Simulation summary

| Compound | System | Method | Remark | E(+2/0) − EV, with EV of amorphous In2O3 [eV] |
|---|---|---|---|---|
| vacant O site near the boundary between non-crystalline HfO2 and non-crystalline In2O3 | 1.3 Å from interface 1 in a-In2O3, coordinated by 1 Hf and 3 In | HISS | one site in one model; one charge is only metastable; the glass itself may hold the carrier; a nearby site is lower; a lower state of another sort isn't counted; not converged with the cell's size; a lower structure may be missing; the same calculation in HSE06 missed its lab check | 3.81 |